Computed values

[AMSET without the carriers' screening of phonons (r²SCAN's bands fitted to HSE06's, with spin-orbit coupling)] MgZnS2 (P-4m2): POP share of the total hole scattering rate at 900 K (pure crystal) = 92 %, best-to-worst-axis S²σ ratio at 900 K from AMSET, at the hole concentration that maximises the best-axis S²σ = 1.4, maximum p-type power factor along the best axis at 900 K from AMSET = 16.7 μW/(cm K²), electrical conductivity σ computed with AMSET for 10¹⁹ cm⁻³ hole doping at 900 K = 4 S/cm, hole mobility at p = 10¹⁹ cm⁻³ and 900 K (AMSET) = 3 cm² V⁻¹ s⁻¹
[ensemble Monte Carlo (on r²SCAN's valleys corrected by HSE06)] tetragonal InZn2AgS4 (#82), bands: hse06, direction: fastest, kelvin: 300, field: 100, length: 50: peak electron drift velocity = 1.84 10⁷ cm/s, electric field to reach 90% of the maximum electron drift velocity = 45 kV/cm, electron peak-velocity field = 60 kV/cm, drop in electron drift velocity from its peak to its value at twice the peak field = 28 %, electron drift velocity at 100 kV/cm = 1.48 10⁷ cm/s, average electron energy at 100 kV/cm = 0.643 eV